First-principles data

amorphous HfO<sub>2</sub> surface with OH at an areal density of 6.7 nm⁻², surface O atom (bonded to Hf, and to Mo of the adsorbate; level with the adsorbate-free surface's top heavy atom) beside the adsorbed product of the step O-H* + MoO2Cl2 → O-MoO2Cl* + HCl, coverage 0.84 × 10¹⁴ cm⁻² | r2SCAN+rVV10 (remark: one small patch, and a learned potential made the glass; the product may have lower forms) | length of the O–Hf bond 2.14 Å | oxygen–molybdenum bond distance to the adsorbate 1.79 Å